DFT results

When TaRu$_{7}$ (P-6m2) is calculated with linear response in r2SCAN, the e-ph coupling parameter λ from the r²SCAN meta-GGA is 0.74.
When the (100) face of Be$_{6}$In$_{5}$Al$_{7}$Si$_{6}$N$_{24}$ (P1) is calculated with DFT-r2SCAN, the γ$_{surf}$ is 2.04 J m⁻².
When Ca$_{3}$Sc (Pbcm) is calculated with DFT-r2SCAN, the volume per atom is 38.5 A^3/atom.
When MgCO$_{3}$·5H$_{2}$O (P-1) is calculated with r2SCAN+rVV10, the ρ is 1.85 g/cc, the E$_{compound}$ − E$_{competing}$ phases is 21 meV per atom and the energy of cohesion is 4.13 eV/atom.